r²SCAN+rVV10 predicts that the (100) surface of HgCdTe2 [P-4m2] (ending in CdTe over HgTe, from the bulk band edges) has a CBM depth below vacuum of 4.90 eV.
DFT (r2SCAN) predicts that the (0001) surface plane of MAX-phase Ti2GaN (terminated by Ga over Ti and, on the other side, terminated by Ti over N) has a mean E_surf of 2.48 J/m² and a mean tensile surface stress τ (in-plane average) of 2.0 N/m.
DFT (r2SCAN) predicts that the (001) surface of Ba15SrCa4 [P4/mmm] (ending in half a plane of BaSr over 2 Ba) has a work function φ of 2.45 eV.
DFT (r2SCAN) predicts that NiFe5O8 [R-3m, #166] has a net magnetic moment μ of 0.43 Bohr magnetons per atom.
hybrid DFT (HSE06) predicts that the complex formed by a substitutional magnesium impurity at the boron site and a substitutional magnesium impurity at the boron site in h-BN [P6_3/mmc, #194] (remark: Mg_B–Mg_B(+2) can rearrange into a lower defect; the host may rearrange around Mg_B–Mg_B(+2); Mg_B–Mg_B can rearrange into a lower defect; shallow levels aren't counted) has a maximum stable charge of 2 e.
hybrid DFT (HSE06) gives the complex formed by the hydrogen interstitial and a substitutional sulfur impurity at the oxygen site in wurtzite ZnO (remark: the host may rearrange around S_O(+2)) an E_bind (positive = bound) for Fermi energy at the valence band edge of -0.07 eV.
DFT (r2SCAN) predicts that a random solid solution of Ag1.5Cu0.5O [Pn-3m, #224] has an energy of mixing of -11.3 meV atom⁻¹, an enthalpic interaction parameter of -0.091 eV per shared site, a volumetric mass density of 7.03 g/cm3 and a volume expansion relative to Vegard's rule of 0.0 %.
r²SCAN+rVV10 predicts that the (110) surface plane of La3AlO [Pm-3m, #221] (terminated by LaAlO over 2 La and, on the other side, terminated by 2 La over LaAlO) has a mean E_surf of 1.29 J/m² and a mean tensile surface stress τ (in-plane average) of 1.3 N/m.
DFT (r2SCAN) predicts that the (100) surface of HfZr4TiSi4 [P4/m] (ending in half a plane of Hf over Si) has a local magnetic moment of the topmost Ti atoms of 0.65 μ_B.
DFT (r2SCAN) gives the (110) surface plane of Ga7AlP8 [F-43m, #216] (terminated by Ga3AlP4 over Ga4P4, from the bulk band edges) a CBM depth below vacuum of 3.70 eV.
DD-RSH-CAM gives a vacancy on the copper sublattice in CuGaTeSe [Cc, #9] an E(−/0) - E_VBM of 0.04 eV and an E_CBM - E(−/0) of 1.72 eV.
r²SCAN+rVV10 gives the (001) surface plane of LaY3Se6 [P2_1/m, #11] (terminated by Se over YSe) a mean in-plane tensile surface stress of 0.7 N/m.
hybrid DFT (HSE06) gives the (001) surface of C4H14CdCl4N2 [P21/c] (ending in HCl over H, from the bulk band edges) an ionization potential (IP) of 7.86 eV.
DFT (r2SCAN) gives the (101) surface plane of TlAgS [Pnma, #62] (terminated by Ag over Tl2S, from the bulk band edges) an ionization potential (IP) of 4.26 eV.
r²SCAN with HSE06 band edges gives a substitutional holmium impurity at the sodium site in Na2Ba2UO2S4 [P-1, #2] (in the growth environment that most promotes this defect) (remark: further charges may be stable) a defect formation energy with EF halfway between the VBM and CBM of 0.28 eV.
r²SCAN with HSE06 band edges predicts that a bismuth antisite on the silver site in AgBiS2 [R-3m, #166] (remark: further charges may be stable) has an E(+/2+) - E_VBM of 1.10 eV, an E_CBM - E(+/2+) of 0.00 eV, an E(0/+) - E_VBM of 1.11 eV and an E_CBM - E(0/+) of 0.00 eV.
DFT (r2SCAN) predicts that the (20-1) surface plane of NiV4S8 [C2/m, #12] (terminated by a half-occupied layer of Ni over S, 2 S, S and 3 V and, on the other side, terminated by a half-occupied layer of Ni over S, 2 S, S and V) has a mean E_surf of 0.36 J/m² and a mean tensile surface stress τ (in-plane average) of 0.2 N/m.
hybrid DFT (HSE06) predicts that the (110) surface plane of Ba3BiRuIrO9 [Cc, #9] (terminated by a half-occupied layer of Ba2Bi2 over O, 2 O and 2 O, from the bulk band edges) has an ionization potential (IP) of 3.63 eV.
DD-RSH-CAM predicts that S on O's site in alpha-ZnP2O6 [C2/c] (site 8f at 0.12 0.07 0.66) has an E(2+/4+) - E_VBM of 1.41 eV, an E_CBM - E(2+/4+) of 8.37 eV, an E(0/2+) - E_VBM of 3.21 eV and an E_CBM - E(0/2+) of 6.56 eV.
DFT (r2SCAN) gives the (101) surface of SrZn2Ge2 [I4/mmm] (ending in half a plane of Sr over Zn) a surface energy γ of 0.83 J/m².
r²SCAN+rVV10 with HSE06 band edges gives the hydrogen interstitial in KLaTe2 [R-3m, #166] (in the growth environment that most promotes this defect) a defect formation energy with EF halfway between the VBM and CBM of 1.72 eV.
DFT (r2SCAN) predicts that a random solid solution of Cu2Cd0.125Zn0.875GeS4 [Pmn2_1, #31] has an average nearest-neighbor distance d(Cd–S) of 2.52 Å and an average nearest-neighbor distance d(Zn–S) of 2.35 Å.
hybrid DFT (HSE06) gives the (001) surface plane of BeSiSb2 [I-42d, #122] (terminated by a half-occupied layer of Sb over BeSi, from the bulk band edges) a CBM depth below vacuum of 3.93 eV.
r²SCAN+rVV10 gives the (010) surface plane of Hg2ZnTe3 [Cc, #9] (terminated by Te over HgZnTe, from the bulk band edges) a CBM depth below vacuum of 4.88 eV.
r²SCAN+U gives a random solid solution of V0.25Mo0.75O2 [P4_2/mnm, #136] an E_form of -2.14 eV per atom.
DFT (r2SCAN) gives the (110) surface of ThAu [Cmcm] (ending in Th over Au) a mean in-plane tensile surface stress of 1.6 N/m.
r²SCAN+U predicts that the (100) surface plane of LiMnVF6 [P4_2nm, #102] (terminated by 3 F over LiMnV) has a surface energy γ of 0.75 J/m².
r²SCAN+rVV10 with HSE06 band edges predicts that Li on Mg's site in MgCd2Te3 [Cc] (in the growth that favours it most) has a defect formation energy ΔHD,q (q = +1, EF = EV) of 1.16 eV, a defect formation energy ΔHD,q (q = 0, EF = EV) of 1.19 eV and a defect formation energy ΔHD,q (q = -1, EF = EV) of 1.28 eV.
r²SCAN+rVV10 predicts that the (010) surface of CdZnTeSe [Cc] (ending in ZnSe over CdTe) has a surface energy γ of 0.45 J/m².
DD-RSH-CAM gives the oxygen self-interstitial in anatase (TiO2) (remark: further charges may be stable) an E(2+/3+) - E_VBM of 1.50 eV, an E_CBM - E(2+/3+) of 3.15 eV, an E(0/2+) - E_VBM of 1.88 eV, an E_CBM - E(0/2+) of 2.77 eV, an E(2−/0) - E_VBM of 3.63 eV and an E_CBM - E(2−/0) of 1.02 eV.
DFT (r2SCAN) gives the (100) surface plane of ScPd2Zn2 [C2/m, #12] (terminated by Pd over 2 Zn) a work function φ of 4.30 eV.
DFT (r2SCAN) gives the (10-11) surface plane of CaRu2O6 [P-31m, #162] (terminated by a half-occupied layer of Ca over O) an energy of occupied surface states above the valence band maximum of 0.62 eV, an energy of the lowest unoccupied surface state below the CBM of 0.10 eV and a mean in-plane tensile surface stress of 0.5 N/m.